DFT results

[r²SCAN] Cl6 K1 Mg1 P1 (P312, #149): lowest optical phonon at the zone centre (negative if imaginary) = 38.75 cm⁻¹, mean electronic relative permittivity = 3.102, long-wavelength refractive index (mean over directions) = 1.761, birefringence (extraordinary less ordinary index) = -0.166
[PBEsol+DMFT] In1 Ni3 Sn2 (P6/mmm, #191): largest lasting moment of a d shell in the paramagnet = 0.036 μB, largest instantaneous moment of a d shell = 0.959 μB, mass enhancement of the quasiparticles = 1.228
[WC] Hf1 N2 O1 Ti1 (I4mm, #107): volume = 15.6 Å³ per atom
[GGA-PBEsol] N3 Nb1 Ti1 V1 (Cm, #8): lowest optical phonon at the zone centre (negative if imaginary) = 245.4 cm⁻¹, electron-phonon coupling constant λ = 0.294, electrons' mean free path at 300 K = 4.653 nm
[AM05] La3Cd (Pm-3m) (remark: doubtful): density of states within about 0.2 eV of the Fermi level = 1.249 states/eV per atom, mean Fermi velocity = 3.204 10⁵ m/s
[SOGGA] Al1 Cd1 Cu1 S3 (Cm, #8) (remark: doubtful): hole mass (harmonic mean over directions) = 0.446 m_e
[GGA-PBEsol] Ag3 Al2 La1 (Cmmm, #65): calculated band gap = 0.00 eV
[AM05] C3 Hf1 Mo1 Ti1 (Imm2, #44): density of states within about 0.2 eV of the Fermi level = 0.323 states/eV per atom